Simulation summary

When Cs4CoFe4AlGe6O24 (P-1) is calculated with r²SCAN+U, the shear modulus G is 16 GPa and the Young's modulus E is 41 GPa.
When hexagonal Mn2P is calculated with r2SCAN, the bulk modulus is 111 GPa.
When Hf3WMo(PO4)6 (R3) is calculated with r²SCANh, the enthalpy of formation is -2.70 eV atom⁻¹.
When La4ThSe4S4 (I-4) is calculated with r²SCAN+rVV10, the magnetic moment per atom is 0.00 μB per atom.
We ran r2SCAN on yttrium niobium vanadium oxide (Y2NbVO8) (I-4) and found that its bulk modulus is 150 GPa.
When Ti3CO3 (P21/m) is calculated with r2SCAN, the V/N is 10.6 A^3/atom.
We ran HSE06+D3 on ScSbO3 (Pnma) and found that its V/N is 13.1 A^3/atom.
When V4O9 (C2/m) is calculated with r²SCAN+U+rVV10, the enthalpy of formation is -2.32 eV atom⁻¹.
When CaY4AgAlBi (Ima2) is calculated with r2SCAN, the shear modulus G is 29 GPa and the Young's modulus E is 75 GPa.
We ran r2SCAN on the Sc3Ti4WRu4Os4 (111) surface (Fm-3m) and found that its specific surface energy is 2.91 J/m^2.
We ran HSE06 on zinc titanium oxide (Zn6Ti13O32) (P2/m) and found that its calculated smallest direct band-gap energy Eg,dir is 3.37 eV and its crystal density is 4.62 g cm⁻³.
In experiments on ZnTe (F-43m), the band gap is 2.25 eV (sphalerite, at Γ). When zinc-blende ZnTe is calculated with HSE06, the calculated smallest direct band-gap energy Eg,dir is 2.30 eV.